Calculations on NbS6Ta2 [C2/m, #12] with DFT-r2SCAN yield a formation energy per atom of -1.19 eV atom⁻¹.
With DFT-r2SCAN, we obtain for ordered Sc0.5In0.5N [Pmc2_1, #26] a formation energy per atom of -0.99 eV atom⁻¹.
With DFT-r2SCAN, we obtain for Ba5PbBi2 [Cmcm] a formation energy per atom of -1.01 eV atom⁻¹.
With DFT-r2SCAN, we obtain for WRh2Zn [I4/mmm] a formation energy per atom of -0.25 eV atom⁻¹.
Calculations on Ga16Ge8OS7 [I-4, #82] with r²SCANh yield a formation energy per atom of -0.40 eV atom⁻¹.
Calculations on L21 GaRu2V with DFT-r2SCAN yield a formation energy per atom of -0.55 eV atom⁻¹.
With DFT-r2SCAN, we obtain for ErPPd [Pnma, #62] a formation energy per atom of -1.40 eV atom⁻¹.
With DFT-HSE06, we obtain for double perovskite Ba2MgO6Te a formation energy per atom of -2.33 eV atom⁻¹.
Calculations on CdGdPd [P-62m, #189] with DFT-r2SCAN yield a formation energy per atom of -0.69 eV atom⁻¹.
Calculations on Bi7HfS48Sb24 [Cm, #8] with r²SCAN+rVV10 yield a formation energy per atom of -0.37 eV atom⁻¹.
With DFT-r2SCAN, we obtain for Al5Sb3Te3 [Cm] a formation energy per atom of -0.38 eV atom⁻¹.
With DFT-r2SCAN, we obtain for Rh3Cu2Sb [P-3m1] a formation energy per atom of -0.21 eV atom⁻¹.
With r²SCAN+rVV10, we obtain for GaO3Sc [P6_3cm, #185] a formation energy per atom of -3.04 eV atom⁻¹.
With DFT-r2SCAN, we obtain for CuTi8O10(O2)(SO4)7 [P1] a formation energy per atom of -2.09 eV atom⁻¹.
Calculations on Ag3Ge5P6 [I-43m] with DFT-HSE06 yield a formation energy per atom of -0.06 eV atom⁻¹.
Calculations on Ba3Nb4O12 [Im-3m, #229] with r²SCAN+rVV10 yield a formation energy per atom of -3.17 eV atom⁻¹.